HSE06 hybrid DFT gives a two-dimensional (2D) nanosheet of GaSF a calculated largest gap near EF of 4.640 eV and a calculated E_LUMO − E_HOMO of 4.640 eV. HSE06+SOC gives Ga on the Sb site (Ga_Sb) in tetragonal strontium antimonide Sr2Sb (I4/mmm) (1 in 10) (remark: doubtful) a calculated largest gap near EF of 0.402 eV and a calculated E_LUMO − E_HOMO of 0.402 eV. SCAN+rVV10 gives Pb substituting for Ba in BaTeS3 (Pnma) (1 in 8) a calculated largest gap near EF of 2.043 eV and a calculated E_LUMO − E_HOMO of 2.043 eV. rev-vdW-DF2 gives In substituting for Ge (next to 2 Ni, 2 Pt and 6 Ti) in Ti3Pt2NiGe3 (Imm2) (1 in 12) a calculated largest gap near EF of 0.703 eV and a calculated E_LUMO − E_HOMO of 0.000 eV. r2SCAN meta-GGA gives Cd substituting for Na (site 1 of 2) in Na2AcYSe4 (P2/m) (1 in 8) a calculated largest gap near EF of 2.332 eV and a calculated E_LUMO − E_HOMO of 0.000 eV. Experiment gives undoped MgCu2SiS4 (orthorhombic, Pmn21) a band gap of 3.2 eV. HSE06 hybrid DFT predicts that B substituting for Si in MgCu2SiS4 (Pmn21) (1 in 4) has a calculated largest gap near EF of 3.075 eV and a calculated E_LUMO − E_HOMO of 0.000 eV. When HfSiO4 (amorphous) is measured, the band gap is 6.0 eV. DD-r2SCANH predicts that zircon-type hafnium(IV) silicate has a calculated largest gap near EF of 8.424 eV and a calculated E_LUMO − E_HOMO of 8.424 eV. HSE06 hybrid DFT gives tetragonal Ag2ZnSnS4 (AZTS) (I-42m) a calculated largest gap near EF of 1.355 eV and a calculated E_LUMO − E_HOMO of 1.355 eV. HSE06 hybrid DFT gives monoclinic MoInO4F (C2/m) a calculated largest gap near EF of 5.557 eV and a calculated E_LUMO − E_HOMO of 5.557 eV. TASK gives Ba on the K site (Ba_K) in orthorhombic potassium sodium aluminum phosphide K2NaAlP2 (Ibam) (1 in 8) a calculated largest gap near EF of 2.192 eV and a calculated E_LUMO − E_HOMO of 0.707 eV. HISS gives Zn substituting for Mg in MgAl2O4 (Cmcm) (1 in 6) a calculated largest gap near EF of 8.138 eV and a calculated E_LUMO − E_HOMO of 8.138 eV. r2SCAN meta-GGA predicts that neutral interstitial H (H_i) in rhombohedral mercury manganese oxide HgMnO3 (R-3) (30-atom cell) has a calculated largest gap near EF of 0.618 eV and a calculated E_LUMO − E_HOMO of 0.618 eV.